SiO2(101) (α-cristobalite, 4.9 single silanols/nm²), band of the bend of OH bonded to Si (mixed with the Si-O stretch of OH bonded to Si; motion of the slab's own bonds; the lower in wavenumber of 2 such; one mode per cell) at the reacting site before the step O-SiMe3* + WF6 → O-WF5* + SiMe3F (earlier: SiMe3(NMe2) binds at O-H and loses NMe2 as HNMe2), 1.6 nm² per periodic cell / r²SCAN+rVV10 (remark: not checked against measurements) / infrared intensity per cell for polarization perpendicular to the surface 0.8 km/mol
β-Si3N4(0001) with NH2 and NH coverages of 6.0 and 6.0 nm⁻², band of the antisymmetric N-H stretch of weakly hydrogen-bonded NH2 bonded to Si (one mode per cell) at the reacting site before the step N-H* + SiCl4 → N-SiCl3* + HCl, 1.5 nm² per periodic cell / rev-vdW-DF2 (remark: not checked against measurements) / infrared intensity per cell for polarization perpendicular to the surface 3.7 km/mol
amorphous InGaZnO4 surface with 6.9 OH groups per nm², band of the O-H stretch of OH bonded to Ga and Mo (one mode per cell) at the reacting site before the step O-H* + O-MoO2Cl* → (O)2MoO2* + HCl (earlier: MoO2Cl2 binds at O-H and loses Cl as HCl), 1.2 nm² per periodic cell / r²SCAN+rVV10 (remark: not checked against measurements; one small patch, and a learned potential made the glass) / infrared intensity per cell for polarization perpendicular to the surface 17 km/mol
H-saturated Si(100)-2×1 (two H per dimer, one on each Si), band of the bend of CH bonded to two C (mixed with the C-C stretch of CH bonded to two C; the 4th highest in wavenumber of 9 such; one mode per cell) at the reacting site after the step Si-H* + SiPh(OMe)3 → Si-SiPh(OMe)2* + MeOH, 1.2 nm² per periodic cell / rev-vdW-DF2 (remark: not checked against measurements; the product may have lower forms) / infrared intensity per cell for polarization perpendicular to the surface 2.1 km/mol